Calculated properties

Ag3 La4 Sn1 (space group I4/mmm)
functional: DFT (r2SCAN)
ratio of absorption cross-section to particle volume for a small sphere suspended in water at wavelengths of 400 to 700 nm: 22 μm²/μm³
ratio of absorption cross-section to particle volume for a small sphere suspended in water at wavelengths of 700 to 1350 nm: 6.0 μm²/μm³

Ge3 Ti2 Zr3 (space group P63/mcm)
functional: DFT (r2SCAN)
maximum ρλ over the transport axes: 31.1 ×10⁻¹⁶ Ω m²

K1 Li1 O3 Zr1 (space group Cmcm)
functional: r²SCAN shifted to the HSE06 gap
refractive index n along [100] at λ = 589 nm: 1.92
b-axis refractive index at 589 nm: 1.78
index of refraction along c at a wavelength of 589 nm: 1.86

β-PtO2 (space group Pnnm)
functional: r²SCAN+SOC
spin splitting of the valence band: 0.00 meV
spin-splitting parameter α of the valence band: 0.00 eV Å
conduction-band spin splitting Δ_c: 0.00 meV
spin-splitting coefficient α_CB: 0.00 eV Å